Computed values

crystal	symmetry	case	functional	remark	energy of formation [eV]
rhombohedral alumina (Al2O3)	R3m	neutral O vacancy defect (Vac_O) (site 2 of 3), 35-atom cell, Al-rich	DFT-PBEsol	doubtful: it includes the strain energy of another functional's geometry	1.64
rhombohedral Ti3Hf2CN4	R3m	neutral N-on-C antisite defect (N_C), 40-atom cell, from the pure elements	DFT-PBEsol	-	-1.96
monoclinic AlGa2Sb3	Pm	neutral Al vacancy defect (Vac_Al) (site 2 of 2), 24-atom cell, from the pure elements	DFT-r2SCAN	doubtful	2.50
hexagonal magnesium sulfide (MgS)	P6_3mc	neutral Mg self-interstitial (Mg_i), 64-atom cell, S-rich	DFT-PBE	doubtful: it includes the strain energy of another functional's geometry	6.65
trigonal ordered In0.25Ga0.75S	P3m1	neutral Ga vacancy defect (Vac_Ga) (site 2 of 3), 32-atom cell, from the pure elements	rev-vdW-DF2	-	3.26
Sb4S3Te3	P-1	neutral Te vacancy (3-fold site), 30-atom cell, from the pure elements	DFT-PBE	doubtful: it includes the strain energy of another functional's geometry	0.88
trigonal ordered HfSSe0.5Te0.5	P3m1	neutral Hf vacancy defect (Vac_Hf) (6-fold site), 24-atom cell, from the pure elements	PET-OMat-S (machine-learned potential)	doubtful: it includes the strain energy of another functional's geometry	6.04
orthorhombic MgLi	Amm2	neutral H at an interstitial site (H_i), under -1.5% of biaxial strain in the (10-10) plane, 32-atom cell, Li-rich	PBE+D3(BJ)	doubtful: it includes the strain energy of another functional's geometry	-0.42
MgCd2Zn3O6	Cm	neutral Cd vacancy (site 1 of 2), 36-atom cell, from the pure elements	DFT-PBE	-	4.56
sulvanite Cu3NbS4	P-43m	neutral S vacancy, 32-atom cell, from the pure elements	DFT-PBE	doubtful: it includes the strain energy of another functional's geometry	4.01
Mg3Cu2As2Te	P4/mmm	neutral Cu vacancy, 32-atom cell, from the pure elements	DFT-PBE	doubtful: it includes the strain energy of another functional's geometry	-0.44
rhombohedral ordered Ga0.5Al0.5As0.25Sb0.75	R3m	neutral Sb vacancy defect (Vac_Sb) (site 3 of 3), 32-atom cell, from the pure elements	PET-OMat-S (machine-learned potential)	-	2.91
monoclinic VTi2HfO8	Pm	neutral O vacancy defect (Va_O) (site 8 of 8), 24-atom cell, from the pure elements	SCAN	doubtful: it includes the strain energy of another functional's geometry	6.29
2H-CuInO2	P63/mmc	neutral O vacancy, 32-atom cell, from the pure elements	PBE+D3	doubtful: it includes the strain energy of another functional's geometry	3.66
monoclinic Al2GaSb3	Cm	neutral Al vacancy defect (Vac_Al) (site 1 of 3), 36-atom cell, from the pure elements	WC	doubtful: it includes the strain energy of another functional's geometry	2.19
monoclinic Ti2HfBa3O9	Cm	neutral Ba vacancy defect (Vac_Ba) (site 1 of 3), 30-atom cell, from the pure elements	DFT-PBEsol	-	8.78